First-principles data

α-cristobalite SiO2(101) with 4.9 single silanols per nm², band of the O-H stretch of weakly hydrogen-bonded OH bonded to Si (one mode per cell) at the reacting site before the step O-H* + Hf(MeCp)2Me(OMe) → O-Hf(MeCp)2(OMe)* + CH4, 1.6 nm² cell; DFT (PBEsol); mean internuclear distance r of the bonds taking part in the stretch 0.985 Å